alpha-BeO, Be-site Li (Li$_\text{Be}$)
functional: DFT (r2SCAN)
Bader charge of the Li atom (defect charge -1): 0.87 e

orthorhombic GeSe, Ge-site Li (Li$_\text{Ge}$)
functional: r2SCAN+rVV10
Bader charge of the Li atom (defect charge -1): 0.89 e

B4 ZnO, interstitial Li (Li$_\text{i}$)
functional: DFT (r2SCAN)
Bader charge of the Li atom (defect charge +1): 0.88 e

LiF(100) surface, top Li atom (originally bonded to 5 F) carrying 1 PMe3, surface unit cell of 1.18 nm²
functional: r2SCAN+rVV10
Bader charge of the Li atom: 0.91 e
total Bader charge of the ligands: 0.02 e
outward displacement of the Li atom: 0.16 Å
length of the Li atom's shortest bond to the surface: 1.99 Å
number of the Li atom's remaining bonds to the surface: 5